We ran PBEsol+D3 on a (010)-oriented surface of monoclinic GaIn3PAs3 (space group Cm) (4.2-Å-thick slab) and found that its ionization potential is 5.18 eV. When a (001)-oriented surface of tetragonal PdV (space group P4/nmm) (17.8-Å-thick slab) is calculated with BEEF-vdW, the density of states within about 0.2 eV of the Fermi level is 1.392 states/eV per atom. We ran PBEsol on a (110)-oriented surface of tetragonal Ni3PtFe2Mn4 (space group P4mm) (4.0-Å-thick slab) and found that its magnetic moment is 2.31 μB/atom. We ran EAM (force field) on trigonal Al3AgNi2 (space group P3m1) (remark: doubtful: it relaxed to a cell whose proportions differ from the given one's by over 8%) and found that its shear modulus (Hill average) is 37.39 GPa, its Young's modulus (Hill average) is 100.2 GPa, its elastic constant C11 is 160.7 GPa, its elastic constant C12 is 79.27 GPa, its elastic constant C13 is 70.03 GPa and its elastic constant C33 is 174.0 GPa.